DFT results

With DFT-r2SCAN, we obtain for YNi2Ge (R-3m) a plasma frequency of 5.47 eV, a √⟨v_F²⟩ of 5.60 ×10⁵ m/s, a ρ0λ product of 10.0 ×10⁻¹⁶ Ω m², a minimum plasma energy ħω_p of 3.99 eV, a maximum Drude plasma frequency of 6.07 eV and a ρλ along the most favorable axis of 8.18 ×10⁻¹⁶ Ω m².
Calculations on La6As2TeS3 (C2/m) with r2SCAN+rVV10 yield a cell volume per atom of 28.0 A^3/atom.
Calculations on CaRh2Sn (P4/mmm) with DFT-r2SCAN yield an absorptive part ε2 of the interband dielectric function averaged from 800 to 2500 nm of 36.
With DFT-r2SCAN, we obtain for Ti2CuAu (P4mm) an unscreened Drude plasma frequency ħω_p of 3.95 eV, a minimum principal-axis bare plasma energy ħω_p,min of 3.12 eV, a lowest plasmon excitation energy of 13.73 eV, a solar energy absorption of an opaque layer of 44 %, a luminous transmittance of a 10 nm thick film of 17 % and a width of the hyperbolic region of 0.00 eV.